Computed values

| compound | space group | theory | refractive index anisotropy (Δn) | optical refractive index | expt. |
|---|---|---|---|---|---|
| O2-LiCoO2 | P63mc | r²SCAN+U, of the electrons alone, at long wavelengths | 0.530 | 2.300 | - |
| Pb<sub>3</sub>Bi<sub>2</sub>Se<sub>6</sub> | R-3m, rhombohedral | r²SCAN, of the electrons alone, at long wavelengths | 0.467 | 4.127 | - |
| NaAsTe<sub>2</sub> | R-3m, rhombohedral | r²SCAN, of the electrons alone, at long wavelengths | 1.858 | 4.100 | - |
| K<sub>8</sub>Li<sub>6</sub>Be<sub>6</sub>GeF<sub>30</sub> | Pm-3, cubic | r²SCAN, of the electrons alone, at long wavelengths | 0.000 | 1.300 | - |
| TlSbS<sub>2</sub> | C2/c, monoclinic | r²SCAN, of the electrons alone, at long wavelengths | 0.655 | 3.030 | - |
| Rb<sub>2</sub>PbF<sub>6</sub> | P-3m1, trigonal | r²SCAN, of the electrons alone, at long wavelengths | 0.026 | 1.515 | - |
| TiO<sub>2</sub>-II | - | r²SCAN, of the electrons alone, at long wavelengths | 0.242 | 2.590 | TiO2 (phase not stated): refractive index 2.7 (in the visible); TiO2 (rutile, P42/mnm): size of the birefringence 0.287 (mean value) |
| TlCa<sub>2</sub>SbTe<sub>4</sub> | Cmmm, orthorhombic | r²SCAN, of the electrons alone, at long wavelengths | 0.292 | 4.134 | - |
| CsPb<sub>3</sub>LaTe<sub>5</sub> | R3m, rhombohedral | r²SCAN, of the electrons alone, at long wavelengths | 0.477 | 3.094 | - |
| HgMo<sub>3</sub>Se<sub>6</sub> | P-6m2, hexagonal | r²SCAN, of the electrons alone, at long wavelengths | 1.300 | 3.677 | - |
| KCuZnS<sub>2</sub> | I-4m2, tetragonal | r²SCAN, of the electrons alone | 0.247 | 2.246 | - |
| HgNb<sub>2</sub>O<sub>6</sub> | C2/m, monoclinic | r²SCAN, of the electrons alone | 0.092 | 2.191 | - |